Calculated properties

Task: estimate the ωB97M-V without VV10//ωB97X-D3(BJ) result for gaseous Nb(SiMe3)Cl4 (name: tetrachloro(trimethylsilyl)niobium) (remark: not checked against measurements).
Answer: static electronic polarizability (α_xx + α_yy + α_zz)/3 25.3 Å3

Task: estimate the ωB97M-V without VV10//ωB97X-D3(BJ) result for gaseous WCl5(OSiMe3) (name: pentachloro(trimethylsiloxo)tungsten) (remark: not checked against measurements).
Answer: static electronic polarizability (α_xx + α_yy + α_zz)/3 28.6 Å3

Task: estimate the ωB97M-V without VV10//ωB97X-D3(BJ) result for gaseous Ti(OMe)4(SMe2) (name: (dimethyl sulfide)tetramethoxotitanium) (remark: not checked against measurements).
Answer: static electronic polarizability (α_xx + α_yy + α_zz)/3 23.4 Å3

Task: estimate the ωB97M-V without VV10//ωB97X-D3(BJ) result for gaseous WF6(thf) (name: hexafluoro(tetrahydrofuran)tungsten) (remark: not checked against measurements).
Answer: static electronic polarizability (α_xx + α_yy + α_zz)/3 14.5 Å3

Task: estimate the ωB97M-V without VV10//ωB97X-D3(BJ) result for gaseous Pt(CO)3(SMe2) (name: tricarbonyl(dimethyl sulfide)platinum) (remark: not checked against measurements).
Answer: static electronic polarizability (α_xx + α_yy + α_zz)/3 19.6 Å3

Task: estimate the ωB97M-V without VV10//ωB97X-D3(BJ) result for gaseous Ti(C5Me5)H3 (name: trihydrido(pentamethylcyclopentadienyl)titanium) (remark: not checked against measurements).
Answer: static electronic polarizability (α_xx + α_yy + α_zz)/3 23.2 Å3